crystal & space group & case & functional & phonon cutoff energy [meV] \\
\hline
Ti4AlN3 & P6_3/mmc & - & r²SCAN & 78 \\
Ti4N5 & I4/m & - & r²SCAN & 89 \\
In3Se4 & R-3m & - & r²SCAN & 26 \\
TbNiAl2 & Cmcm & - & r²SCAN & 46 \\
InNi2La2 & P4/mbm & - & r²SCAN & 18 \\
A15 SnTa3 & - & - & r²SCAN & 25 \\
ZrAs2 (zirconium diarsenide) & Pnma & - & r²SCAN & 33 \\
Sc3As2Te & P6_3/mmc & - & PBEsol + SOC & 34 \\
Al2Zn2La & I4/mmm & - & r²SCAN & 35 \\
ZrTiSbP & P63mc & - & r²SCAN & 48 \\
rutile MgF2 & P42/mnm & electrons & PBEsol on HSE06 bands & 77 \\
AgPtMg2 & Fm-3m & - & PBEsol + SOC & 37 \\
platinum cobaltate delafossite & - & - & r²SCAN & 93 \\
Zn3CuPd2 & P4/mmm & - & r²SCAN & 28 \\
chalcopyrite ZnSiP2 & I-42d & electrons & PBEsol on HSE06 bands & 63 \\
CuIrBa2 & R3m & - & r²SCAN & 23 \\